Computed values

Q: What does DFT (PBEsol) give for β-silicon nitride (+1% biaxial strain in the (11-20) plane)?
A: The CBM effective mass is 0.50 m_e.
As measured, Si3N4 (amorphous) has an electron mass of 0.5 m_e (film, approximate value).